Simulation summary

Within r2SCAN+rVV10, KNaHgSn (P2₁/m, monoclinic) is found to have a net magnetization of 0.00 μB per atom.
La4Y2O9 (C2/m) was studied in r2SCANh, where its ΔH_f equals -3.75 eV atom⁻¹.
TaFeAl2 (P4/nmm) (no spin) was studied in DFT (r2SCAN), where its cell volume per atom equals 14.8 A^3/atom.
BeCr₂N₃ (Cmc2₁, orthorhombic) was studied in DFT-PBEsol, where its highest magnetic moment on any atom equals 0.83 μ_B, its magnetisation μ_0M equals 0.00 T and its magnitude of the spin polarisation P at the Fermi energy equals 0.00 %.
Within r2SCAN+rVV10, LaVS₄ (P2₁/c, monoclinic) is found to have a ρ of 4.38 g/cm3, a formation energy with respect to competing phases of 89 meV atom⁻¹ and an E_coh of 5.11 eV atom⁻¹.
Sc₂ZrRu (Cmcm, orthorhombic) was studied in DFT (r2SCAN), where its cell volume per atom equals 20.9 A^3/atom.
Mo₃Ge₂ (C2/m, monoclinic) was studied in DFT (r2SCAN), where its cell volume per atom equals 15.1 A^3/atom.
Within DFT (HSE06), Fe₂CrVO₆ (R3, rhombohedral) (start: HSE06) is found to have a HSE06 starting-point band gap for G0W0 of 2.01 eV.
Sr₃Cu₄Tc₂O₉ (Cmme, orthorhombic) was studied in r2SCAN+U, where its net magnetization equals 0.00 μB per atom.
BaPdO₂ (R3̄, rhombohedral) was studied in G0W0 with the Bethe-Salpeter equation (from r2SCAN) (remark: estimated for the indirect exciton, with the direct one at 2.07 eV), where its calculated optical band gap (G0W0-BSE) equals 1.96 eV.
Within r2SCAN+U, GaCrVO₄ (Imma, orthorhombic) is found to have a highest magnetic moment on any atom of 2.40 μ_B, a magnetisation μ_0M of 0.00 T and a min(E_non-FM) − E_FM of -163 meV per magnetic atom.
Hf2MoO6 (P-1) was studied in r2SCAN+U, where its compression modulus equals 239 GPa.
Within hybrid DFT (HSE06), Ga2Se2S (Cc) is found to have a calculated minimum vertical gap between the valence and conduction bands of 2.72 eV and a calculated band gap in the presence of spin-orbit coupling of 2.65 eV.
Within r2SCAN+rVV10, ScCrTaO₇ (P3̄m1, trigonal) is found to have a ρ of 4.51 g/cm3, a formation energy with respect to competing phases of 155 meV atom⁻¹ and an E_coh of 6.27 eV atom⁻¹.
MnF3 (C2/c) was studied in HSE06+D3, where its calculated E_gap equals 3.55 eV.
Ni₇B (C2/m, monoclinic) was studied in PET-OMat, harmonic, on a structure that the potential relaxed and DFT didn't, where its MLIP-predicted lowest ω_opt(Γ) (< 0 if imaginary) equals 18 cm-1, its highest Γ-point phonon frequency without LO-TO splitting (machine-learning potential) equals 587 cm-1, its lowest phonon frequency at cell-doubling wavevectors from a machine-learning potential (negative if imaginary) equals 8 cm-1, its wavenumber of the largest imaginary mode from a machine-learned force field (written as negative, 0 if absent) equals 0 cm-1, its highest phonon frequency from a machine-learned interatomic potential equals 648 cm-1 and its MLIP-predicted mean phonon wavenumber equals 241 cm-1.
Within DFT (r2SCAN), MnNiAl (I4mm, tetragonal) is found to have a magnetisation μ₀M with spins free to rotate of 0.00 T and an energy of the FM state above the lowest magnetic order (collinear or noncollinear) of 25 meV per magnetic atom.
InVO3 (P2/c) was studied in r2SCAN+U, where its net magnetization equals 0.00 μB per atom.
Within r2SCAN+U, RbCoO₂ (P1̄, triclinic) is found to have a compression modulus of 24 GPa.
Within DFT (r2SCAN), KNa13LaTcSi4O20 (P1) is found to have a ΔH_f of -2.33 eV atom⁻¹.
Within DFT (r2SCAN), Mn₃As₂ (P3̄m1, trigonal) is found to have a ΔH_f of -0.41 eV atom⁻¹.
Within DFT (r2SCAN), K₃OsTa₂O₆(BO₃)₂ (Ima2, orthorhombic) is found to have a ρ of 5.70 g/cm3, a formation energy with respect to competing phases of 20 meV atom⁻¹ and an E_coh of 6.13 eV atom⁻¹.
Ca₂MnAsO₆ (Cc, monoclinic) was studied in DFT (r2SCAN), where its ΔH_f equals -2.40 eV atom⁻¹.
Within DFT (r2SCAN), In2SiO5 (P21/c) is found to have a calculated E_gap of 2.69 eV.